diamond cubic silicon, point defect Cd_Si, charge 0, spin 1, about C3v symmetry, nucleus: Si with 4 Si at 2.33 to 2.36 Å, 4.71 Å from the atom with the most spin, mean of 3 alike
functional: DFT-HSE06
remark: the ground state is unsure; the isotropic part lacks core polarization
²⁹Si a_iso: -2.14 MHz
silicon-29 dipolar hyperfine coupling constant (A∥ − A_iso)/2: -1.04 MHz

β-Si3N4 (P63/m), Mg on Si's site next to O on N's site, charge 0, spin 1/2, on the N site with 3 Si at a mean 1.74 Å, about C1 symmetry, nucleus: Si with 4 N at 1.73 to 1.74 Å, 3.34 Å from the atom with the most spin
functional: DD-PBE0 on HSE06 geometries
remark: the isotropic part lacks core polarization
²⁹Si a_iso: 3.93 MHz
silicon-29 dipolar hyperfine coupling constant (A∥ − A_iso)/2: -0.49 MHz

4H-silicon carbide, (Vac_C + Si_C) complex, 4H polytype, charge -1, spin 1/2, on the quasi-cubic site of C and the quasi-cubic site of C, about C1 symmetry, nucleus: Si with 4 C at 1.89 to 1.90 Å, 6.07 Å from the atom with the most spin
functional: r2SCAN on HSE06 geometries
remark: the isotropic part lacks core polarization
²⁹Si a_iso: -24.6 MHz
silicon-29 dipolar hyperfine coupling constant (A∥ − A_iso)/2: -3.19 MHz